Simulation summary

[PBEsol ΔSCF on r²SCAN geometries] cubic copper oxide (Cu2O) (Pn-3m, #224), pair made of O-site Cl and Cu-site Zn (Cl_O–Zn_Cu), charge 0, atom: Cl with 5 Cu at 2.18 to 2.71 Å, part of the defect (remark: such values missed their lab check, which had only other elements; less sure, as charge may have moved towards the hole): Cl 2p binding energy minus that of chlorine substituting for oxygen in charge state +1 = -3.11 eV
[HSE06 ΔSCF on r²SCAN geometries] monoclinic ZrO2 (P21/c), Cl on O's site next to Mg on Zr's site, charge -1, on the O site with 3 Zr at 2.05 to 2.16 Å, atom: Cl with 1 Mg at 2.32 Å, 2 Zr at 2.46 to 2.54 Å and 6 O at 2.70 to 2.96 Å, part of the defect (remark: such values missed their lab check, which had only other elements): Cl 2p binding energy minus that of chlorine substituting for oxygen in charge state +1 = -0.73 eV
[r²SCAN ΔSCF] 4H-SiC, pair made of Si-site As and C-site Cl (As_Si–Cl_C), 4H polytype, charge 0, on the Si site with 4 C at 1.89 to 1.90 Å and the C site with 4 Si at 1.88 to 1.90 Å, atom: Cl with 3 Si at 2.18 to 2.60 Å and 1 As at 2.76 Å, part of the defect (remark: such values missed their lab check, which had only other elements): Cl 2p binding energy minus that of chlorine substituting for carbon in charge state +3 = -2.20 eV, Cl 2p initial-state CLS vs. Cl_C (q = +3) = -2.33 eV, Cl 2p XPS shift due to final-state effects (referenced to chlorine substituting for carbon in the +3 charge state) = 0.13 eV
[r²SCAN ΔSCF] zinc blende CdTe (F-43m, #216), pair made of Te-site As and Te-site Cl (As_Te–Cl_Te), charge 0, atom: Cl with 3 Cd at 2.76 to 2.80 Å, part of the defect (remark: such values missed their lab check, which had only other elements): Cl 2p binding energy minus that of chlorine substituting for tellurium in charge state +1 = -0.25 eV, Cl 2p initial-state CLS vs. Cl_Te (q = +1) = -0.34 eV, Cl 2p XPS shift due to final-state effects (referenced to chlorine substituting for tellurium in the +1 charge state) = 0.09 eV